formula & symmetry & method & average QTAIM charge of Ca [e] & average QTAIM charge of Ti [e] & average QTAIM charge of W [e] & average QTAIM charge of O [e] \\
\hline
CaTiWO₆ & P-31c & DFT (r2SCAN) & 1.68 & 2.34 & 3.15 & -1.20 \\